Simulation summary

Crystal & System & Method & Result \\
\hline
second transition state in the aqueous cleavage of the B-O bond of B(OH)2-OPO(OH)2 (a cluster model of borophosphosilicate glass) by OH⁻ & 3 further explicit waters, etchant at 1 mol/L, associative path; at this point: H transfer & B3LYP-D4/C-PCM & B–O_LG distance (LG: leaving group) 1.518 Å; abs(ν_imag) 856 1/cm \\
first transition state in the aqueous cleavage of the B-O bond of [B(OH)2(OOH)-OH]⁻ by H2O2 (keeping its O-O bond) & 3 further explicit waters, etchant at 1 mol/L, dissociative path; at this point: B-O breaks and H transfer & B3LYP-D4/C-PCM & B–O_LG distance (LG: leaving group) 2.047 Å; abs(ν_imag) 219 1/cm \\
the first transition state in the aqueous cleavage of the B-O bond of B(OH)2-OSi(OH)3 (a cluster model of borosilicate glass) by H2F3⁻ & 3 further explicit waters, etchant at 1 mol/L, associative path; at this point: B-F forms and H transfer & B3LYP-D4/C-PCM & B–O_LG distance (LG: leaving group) 1.393 Å; abs(ν_imag) 337 1/cm; B-F distance (forming bond) 1.960 Å; forming bond–leaving group bond angle 100 deg \\
first transition state in the aqueous cleavage of the B-O bond of [B(OH)F2-OSiH3]⁻ (a cluster model of borosilicate glass) by water (helped by H3PO4) & 3 further explicit waters, etchant at 1 mol/L, dissociative path; at this point: B-O breaks and H transfer & B3LYP-D4/C-PCM & B–O_LG distance (LG: leaving group) 2.063 Å; abs(ν_imag) 121 1/cm \\
first intermediate in the aqueous cleavage of the B-O bond of B(OH)2-OSi(OH)3 (a cluster model of borosilicate glass) by NH2OH (by its O) & 3 further explicit waters, etchant at 1 mol/L, associative path; at this point: adduct & B3LYP-D4/C-PCM & B–O_LG distance (LG: leaving group) 1.443 Å \\
the third transition state in the aqueous cleavage of the B-O bond of B(OH)2-OSi(OH)3 (a cluster model of borosilicate glass) by H2SO4 & 3 further explicit waters, etchant at 1 mol/L, its parts already together, associative path; at this point: B-O breaks & B3LYP-D4/C-PCM & B–O_LG distance (LG: leaving group) 1.924 Å; abs(ν_imag) 195 1/cm \\
third transition state in the aqueous cleavage of the B-O bond of B(OH)2-OSi(OH)3 (a cluster model of borosilicate glass) by NH2OH (by its O) & 3 further explicit waters, etchant at 1 mol/L, associative path; at this point: B-O breaks & B3LYP-D4/C-PCM & B–O_LG distance (LG: leaving group) 1.867 Å; abs(ν_imag) 168 1/cm \\
first TS of the aqueous B(OH)2-OB(OH)2 + HF reaction (B-O bond breaking, cluster model of B2O3) & 3 further explicit waters, etchant at 1 mol/L, associative path; at this point: B-F forms and H transfer & B3LYP-D4/C-PCM & B–O_LG distance (LG: leaving group) 1.397 Å; abs(ν_imag) 321 1/cm; B-F distance (forming bond) 2.003 Å; forming bond–leaving group bond angle 97 deg \\
first intermediate in the aqueous cleavage of the B-O bond of B(OH)2-OSi(OH)3 (a cluster model of borosilicate glass) by water (helped by H2SO4) & 3 further explicit waters, etchant at 1 mol/L, its parts already together, associative path; at this point: adduct & B3LYP-D4/C-PCM & B–O_LG distance (LG: leaving group) 1.462 Å \\
the second transition state in the aqueous cleavage of the B-O bond of B(OH)2-OSi(OH)3 (a cluster model of borosilicate glass) by NH2O⁻ & 3 further explicit waters, etchant at 1 mol/L, associative path; at this point: B-O breaks & B3LYP-D4/C-PCM & B–O_LG distance (LG: leaving group) 2.150 Å; abs(ν_imag) 172 1/cm \\
an intermediate of the gas-phase ligand exchange Cu(dmap)2 + BH3 → CuH(dmap) + BH2OCH(CH2N(CH3)2)(CH3) & doublet, with both the old and the new bonds; dmap: 1-dimethylamino-2-propoxide & ωB97X-D3(BJ) & d(B–O) for the bond formed by the reaction 1.48 Å; bond order (Mayer) of the B–O bond formed on going from reactants to products 0.88 \\
first transition state in the aqueous cleavage of the B-O bond of B(OH)F-OSi(OH)3 (a cluster model of borosilicate glass) by H3PO4 & 3 further explicit waters, etchant at 1 mol/L, associative path; at this point: B-O forms and 2 H transfers & B3LYP-D4/C-PCM & B–O_LG distance (LG: leaving group) 1.382 Å; abs(ν_imag) 105 1/cm; B-O distance (forming bond) 2.104 Å; forming bond–leaving group bond angle 98 deg \\
first transition state in the aqueous cleavage of the B-O bond of B(OH)F-OSi(OH)3 (a cluster model of borosilicate glass) by water & 3 further explicit waters, in pure water, associative path; at this point: B-O forms & B3LYP-D4/C-PCM & B–O_LG distance (LG: leaving group) 1.378 Å; abs(ν_imag) 131 1/cm; B-O distance (forming bond) 2.162 Å; forming bond–leaving group bond angle 99 deg \\
intermediate in the aqueous cleavage of the B-O bond of B(OH)2-OSi(OH)3 (a cluster model of borosilicate glass) by water (helped by HF) & 3 further explicit waters, etchant at 1 mol/L, associative path; at this point: adduct & B3LYP-D4/C-PCM & B–O_LG distance (LG: leaving group) 1.442 Å \\
gaseous B(OEt) & name: ethoxoboron & ωB97X-D3(BJ) & distance between the boron and oxygen atoms 1.282 Å \\
first transition state in the aqueous cleavage of the B-O bond of [B(OH)3-OH]⁻ by H2O2 (keeping its O-O bond) & 3 further explicit waters, etchant at 1 mol/L, dissociative path; at this point: B-O breaks and H transfer & B3LYP-D4/C-PCM & B–O_LG distance (LG: leaving group) 2.014 Å; abs(ν_imag) 234 1/cm \\
first transition state in the aqueous cleavage of the B-O bond of [B(OH)F2-OSiH3]⁻ (a cluster model of borosilicate glass) by HF & 3 further explicit waters, etchant at 1 mol/L, dissociative path; at this point: B-O breaks and H transfer & B3LYP-D4/C-PCM & B–O_LG distance (LG: leaving group) 2.308 Å; abs(ν_imag) 65 1/cm \\
the third transition state in the aqueous cleavage of the B-O bond of B(OH)2-OSi(OH)3 (a cluster model of borosilicate glass) by water (helped by H2SO4) & 3 further explicit waters, etchant at 1 mol/L, its parts already together, associative path; at this point: B-O breaks & B3LYP-D4/C-PCM & B–O_LG distance (LG: leaving group) 1.797 Å; abs(ν_imag) 101 1/cm \\
second intermediate in the aqueous cleavage of the B-O bond of B(OH)2-OSi(OH)3 (a cluster model of borosilicate glass) by H2F3⁻ & 3 further explicit waters, etchant at 1 mol/L, associative path; at this point: adduct & B3LYP-D4/C-PCM & B–O_LG distance (LG: leaving group) 1.600 Å; d(B–F) of the new bond 1.411 Å; angle between the newly bound group and the leaving group at the reaction center 103 deg \\
intermediate in the aqueous cleavage of the B-O bond of [BF2(OH)-OH]⁻ by HF & 3 further explicit waters, etchant at 1 mol/L, dissociative path; at this point: with the bond broken and nothing in its place & B3LYP-D4/C-PCM & B–O_LG distance (LG: leaving group) 2.501 Å \\
first transition state in the aqueous cleavage of the B-O bond of B(OH)2-OH by H2O2 (keeping its O-O bond) & 3 further explicit waters, etchant at 1 mol/L, associative path; at this point: B-O forms and H transfer & B3LYP-D4/C-PCM & B–O_LG distance (LG: leaving group) 1.442 Å; abs(ν_imag) 351 1/cm; B-O distance (forming bond) 1.649 Å; forming bond–leaving group bond angle 107 deg \\
second transition state in the aqueous cleavage of the B-O bond of B(OH)2-OSi(OH)3 (a cluster model of borosilicate glass) by HCl & 3 further explicit waters, etchant at 1 mol/L, its parts already together, associative path; at this point: H transfer & B3LYP-D4/C-PCM & B–O_LG distance (LG: leaving group) 1.519 Å; abs(ν_imag) 438 1/cm \\
gaseous BOI⁻ & doublet, anion of: iodooxoboron & ωB97X-D3(BJ) & distance between the boron and oxygen atoms 1.230 Å; distance between the boron and iodine atoms 2.504 Å; angle I-B-O 131 deg \\
2nd TS of B-O scission in B2O3 wet etching (etchant HF, water solvent, cluster model B(OH)2-OB(OH)2) & 3 further explicit waters, etchant at 1 mol/L, associative path; at this point: H transfer & B3LYP-D4/C-PCM & B–O_LG distance (LG: leaving group) 1.551 Å; abs(ν_imag) 379 1/cm \\